First-principles data

1. amorphous CaMgSi2O6, reaction Mg-O + NH3 → Mg-NH2 + H-O of one molecule with one Mg-O bond, at one 2.1 Å bond picked for a low transition state, with the attacked Mg bonded to 5 O, and the leaving O to 1 Si, 2 Mg and 1 Ca at angles of 94°, 96° and 163° to the bond, in the product: r2SCAN+rVV10 (remark: a learned potential made the glass; other bonds change too) distance of the departing oxygen atom from the attacked magnesium atom 2.71 angstrom, Mg···N separation of the attacked centre and the guest molecule's N 2.07 angstrom, separation between the incoming molecule's N and the transferred H 2.45 angstrom, distance d(O–H) between the leaving and transferred atoms 1.07 angstrom